Calculated properties

[HSE] orthorhombic barium titanium oxide, +1.5% [010]/[100] shear strain: calculated lowest direct band-gap energy E_dir = 4.359 eV, energy difference ΔE with respect to the unstrained lattice = 1.142 meV/atom, shearing stress (τ) = 1.883 GPa [measured: unstrained BaTiO3 (P4mm): smallest direct gap 3.05 eV (298 K, optical absorption)]